Calculated properties

formula	space group	case	method	conduction band minimum below the vacuum level [eV]
Gd2Zn(SO4)2(TeO3)2	P-1	(001) surface, ending in half a plane of Zn over O, from the bulk band edges	r2SCAN	2.24
La3Au3Bi4	I-43d	(100) surface, ending in 2 Bi over La2Au2, from the bulk band edges	HSE06	3.67
triclinic C22H20CuN4O6 (110)	#2	terminated by H (out of C2H), with 2 H (out of C2H3), C (out of CH2), H (out of OH2), OH (out of OH2), C, C, H, O, 2 H (out of CH2), C2H (out of C2H3), C2H, 2 C (out of C2H) and CN beneath, from the bulk band edges	HSE06	3.13
orthorhombic Ag3(NO3)2(N3)	#36	(110) surface plane, Ag-terminated, with O beneath, from the bulk band edges	HSE06	2.91
rhombohedral Ca3MoO6 (11-20)	#148	terminated by O (out of CaO2), with 2 Ca beneath, from the bulk band edges	HSE06	1.79
yavapaiite-type BaHf(PO4)2 (11-2)	-	O-terminated, with O, O and PO beneath, from the bulk band edges	HSE06	1.91
monoclinic Cd2Mn3O8 (001)	#12	O-terminated, with O and 2 Mn beneath, from the bulk band edges	r2SCAN+U	5.11
La3BiO7	Cmcm	(011) surface, ending in O over 2 O, from the bulk band edges	HSE06	3.83
triclinic CuIrF6 (10-1)	#2	terminated by half a plane of F, with 2 F, CuIr, 2 F, 2 F, 2 F, CuIr, 2 F, 2 F, 2 F, CuIr, 2 F and 2 F beneath, from the bulk band edges	r2SCAN	7.07
monoclinic Ba2InIrO6 (001)	#12	terminated by half a plane of In, with BaO beneath, from the bulk band edges	r2SCAN	4.02
β-CaAlF5 (001)	-	F-terminated, with F and Al beneath, from the bulk band edges	HSE06	0.54
trigonal Mg2VO3 (10-10)	#164	MgO-terminated, with VO beneath, from the bulk band edges	HSE06	1.36